First-principles data

Crystal; Symmetry; System; Theory; Remark; Result
wurtzite GaN; -; barium incorporated on the gallium sublattice (Ba_Ga), q = -1, defect density 1×10²⁰ cm⁻³, without phonon-carrier scattering, orientational average; r²SCAN + T-matrix and Boltzmann transport; "this method missed its lab check on dopants that give free carriers; the defect's scattering is probably a little low"; κ_lat at room temperature with the defect modeled as a pure force-constant perturbation 94.1 W/m·K
ZnInGaO4; R3m; S on O's site, ordered model, (1 Ga + 3 Zn)-coordinated O site, neutral, averaged over directions; r²SCAN + T-matrix and Boltzmann transport; "this method missed its lab check; the real, disordered material conducts heat much less well"; "κL at room temperature with 1 × 10¹⁷ defects/cm³ 24.8 W/m·K; lattice component of the thermal conductivity at room temperature with 1 × 10¹⁸ defects per cm³ 24.7 W/m·K; phonon thermal conductivity at room temperature and a defect density of 1 × 10¹⁹ cm⁻³ 24.3 W/m·K; lattice contribution to the thermal conductivity at room temperature with 1 × 10²⁰ defects per cm³ 21.7 W/m·K; κph (T = 300 K, n_def = 1 × 10²¹ cm⁻³) 15.4 W/m·K"
monoclinic ZrO2; #14; V_O, fourfold-coordinated O site, charge state +2, free-carrier scattering neglected, defect concentration 1 × 10²⁰ cm⁻³, a < b < c; HSE06 (partly with r²SCAN force constants) + T-matrix and Boltzmann transport; "the same calculation in r2SCAN missed its lab check on dopants that give free carriers; the defect's scattering is probably a little low; the host's anharmonic force constants fit less well than usual; a lower structure may have been missed; this charge state may not be the stable one"; "κL along a at room temperature 9.25 W/m·K; b-axis lattice thermal conductivity κ_lat at room temperature 10.8 W/m·K; lattice thermal conductivity perpendicular to the ab plane at room temperature 8.13 W/m·K"
3C-SiC; F-43m; As on C's site, charge +1, no free-carrier scattering; r²SCAN + T-matrix and Boltzmann transport; "this method missed its lab check on dopants that give free carriers; the defect's scattering is probably a little low; may not be converged in the phonon mesh"; "κL at room temperature with 1 × 10¹⁷ defects/cm³ 502 W/m·K; lattice component of the thermal conductivity at room temperature with 1 × 10¹⁸ defects per cm³ 483 W/m·K; phonon thermal conductivity at room temperature and a defect density of 1 × 10¹⁹ cm⁻³ 394 W/m·K; lattice contribution to the thermal conductivity at room temperature with 1 × 10²⁰ defects per cm³ 225 W/m·K"